Experimentally, Fe2O3 (R-3c) has a saturation moment per atom of 0.002 μB (α (hematite), in a saturating field, along perpendicular to [111], weak ferromagnetic moment of canted antiferromagnet). PBE+D3 gives alpha-ferric oxide (remark: in its own antiferromagnetic order) a net moment of 0.00 μB per atom.